| compound | system | theory | remark | ²H C_Q [MHz] | η_Q |
|---|---|---|---|---|---|
| low-density a-InGaZnO4 (ρ = 4.75 g/cm³) | H atom (of a hydroxyl; nearest O at 0.993 and 1.84 Å; its O has Zn at 2.01 Å (which has 4 O), Ga at 2.15 Å (5 O), In at 2.30 Å (5 O)) at interstitial H (charge +1; as a hydroxyl; nearest metals Zn at 2.5 Å, Ga at 2.6 Å, Zn at 2.6 Å, In at 2.6 Å and In at 2.8 Å) | LAK on r2SCAN geometries | such values missed their lab check, which had only other elements; a learned potential made the glass | 0.213 | 0.02 |
| non-crystalline In–Ga–Zn oxide with [In]:[Ga]:[Zn] = 2:2:1 | H atom (neighbours Zn at 1.65 Å (which has 3 O), In at 2.03 Å (5 O); nearest O at 2.57 and 2.77 Å) at interstitial H (charge -1; as H on metal; nearest metals Zn at 1.6 Å, In at 2.0 Å, In at 3.3 Å, Ga at 3.4 Å and In at 3.6 Å) | r²SCAN | such values missed their lab check, which had only other elements; a learned potential made the glass; usually not the lowest form at this charge; includes a lasting rearrangement of the glass | 0.065 | 0.17 |
| non-crystalline In–Ga–Zn oxide with [In]:[Ga]:[Zn] = 10:1:1 | H atom (neighbours In at 1.80 Å (which has 5 O), In at 1.83 Å (5 O); nearest O at 2.60 and 2.64 Å) at interstitial H (charge -1; as H on metal; nearest metals In at 1.8 Å, In at 1.8 Å, In at 3.2 Å, In at 3.3 Å and In at 3.5 Å) | r²SCAN | such values missed their lab check, which had only other elements; a learned potential made the glass; usually not the lowest form at this charge; includes a lasting rearrangement of the glass | 0.095 | 0.04 |
| non-crystalline In–Ga–Zn oxide with [In]:[Ga]:[Zn] = 2:1:1 | H atom (neighbours In at 1.75 Å (which has 3 O), In at 2.13 Å (5 O); nearest O at 2.60 and 2.63 Å) at interstitial H (charge -1; as H on metal; nearest metals In at 1.7 Å, In at 2.1 Å, Zn at 2.5 Å, In at 3.2 Å and In at 3.4 Å) | LAK on r2SCAN geometries | such values missed their lab check, which had only other elements; a learned potential made the glass; usually not the lowest form at this charge; includes a lasting rearrangement of the glass | 0.066 | 0.24 |
| In2O3 in the amorphous phase | H atom (of a hydroxyl; nearest O at 0.970 and 1.93 Å; its O has In at 2.23 Å (which has 6 O), In at 2.28 Å (6 O), In at 2.38 Å (6 O), In at 2.58 Å (6 O)) at interstitial H (charge +1; as a hydroxyl; nearest metals In at 2.5 Å, In at 2.5 Å, In at 2.6 Å, In at 2.7 Å and In at 2.8 Å) | HSE06 on r2SCAN geometries | such values missed their lab check, which had only other elements; a learned potential made the glass | 0.277 | 0.02 |
| amorphous In-Ga oxide (In:Ga = 1:1) | H atom (neighbours In at 1.71 Å (which has 3 O), In at 1.98 Å (5 O); nearest O at 2.24 and 2.87 Å) at interstitial H (charge -1; as H on metal; nearest metals In at 1.7 Å, In at 2.0 Å, Ga at 3.2 Å, Ga at 3.5 Å and In at 3.5 Å) | HSE06 on r2SCAN geometries | such values missed their lab check, which had only other elements; a learned potential made the glass; usually not the lowest form at this charge; includes a lasting rearrangement of the glass | 0.072 | 0.30 |
| non-crystalline In–Ga–Zn oxide with [In]:[Ga]:[Zn] = 1:1:2 | H atom (neighbours Ga at 1.56 Å (which has 3 O), In at 2.42 Å (5 O); nearest O at 2.43 and 2.55 Å) at interstitial H (charge -1; as H on metal; nearest metals Ga at 1.6 Å, Ga at 2.4 Å, In at 2.4 Å, Zn at 2.5 Å and Zn at 3.2 Å) | r²SCAN | such values missed their lab check, which had only other elements; a learned potential made the glass; usually not the lowest form at this charge | 0.072 | 0.02 |